Computed values

Q: What does r²SCAN give for ZrPdSi (No. 62)?
A: The first-shell Zr bond distance (max.) is 3.481 angstrom.

Q: What does r²SCAN give for ZrTi2MoZn2 (Cmmm) (-1.5% uniaxial strain along [001])?
A: The first-shell Zr bond distance (max.) is 3.248 angstrom and the mean lateral strain ε_lat is 0.632 %.

Q: What does r²SCAN give for Ba3ZrTi2O9 (No. 25) (3 GPa)?
A: The first-shell Zr bond distance (max.) is 2.128 angstrom and the relative volume change is -1.982 %.

Task: estimate the r²SCAN result for Zr2Ta2C3 (C2/m) (at 1.5 GPa).
Answer: first-shell Zr bond distance (max.) 2.360 angstrom and relative volume change -0.670 %

Task: estimate the r²SCAN result for Sc2Zr3Co2 (No. 12) (4.5 GPa).
Answer: first-shell Zr bond distance (max.) 2.734 angstrom and relative volume change -4.265 %

Q: What does r²SCAN give for Ta3Zr2Fe2 (No. 12) (under biaxial strain of -1.2% in the (001) plane)?
A: The first-shell Zr bond distance (max.) is 2.599 angstrom and the out-of-plane strain ε⊥ for the (001) orientation is 1.456 %.

Task: estimate the r²SCAN result for HfZrTi2Nb4Ge4 (No. 38) (4 GPa).
Answer: first-shell Zr bond distance (max.) 2.736 angstrom and relative volume change -2.452 %

Q: What does r²SCAN give for LaZrAgN (No. 63) (under biaxial strain of -1% in the (100) plane)?
A: The first-shell Zr bond distance (max.) is 2.276 angstrom and the out-of-plane strain ε⊥ for the (100) orientation is 0.841 %.